First-principles data

DFT-r2SCAN predicts that a Ga vacancy near the interface of pseudomorphic Al0.25Ga0.75N on GaN(0001) (1.0 Å into the GaN from interface 1, the Ga face, (0001), of GaN against Al0.25Ga0.75N, at a site bonded to 4 N) (remark: one site in one model; shallow levels aren't counted; the defect moves or rebonds away from this site) has an energetically favoured charge state with EF at the top of the GaN valence band of 3 e and a stable charge state for the Fermi level at the GaN conduction band minimum of -3 e.

DFT-HSE06 gives a gallium dangling bond bonded to three N with Ge substituted for the gallium atom, near the interface of SiO2 on the polar faces of GaN (0.6 Å into the GaN from interface 1, the Ga face, (0001), of GaN against SiO2) (remark: one site in one model; shallow levels aren't counted; the defect moves or rebonds away from this site) an energetically favoured charge state with EF at the top of the GaN valence band of 2 e and a stable charge state for the Fermi level at the GaN conduction band minimum of 0.00 e.